crystal; symmetry; system; functional; remark; migration energy in the (001) plane [eV]; upper limit on the migration energy for diffusion in all three dimensions [eV]; maximum saddle-point energy of the dopant-moving jumps, with the lowest dopant–vacancy pair as zero [eV]
TiB₂ (titanium diboride); P6/mmm; vacancy-assisted Zr migration, on Ti's site, paired with a vacancy of Ti; optB86b-vdW on r²SCAN geometries; "not checked against measurements; activation energies built on it missed their lab check"; 6.25; 10.82; 6.25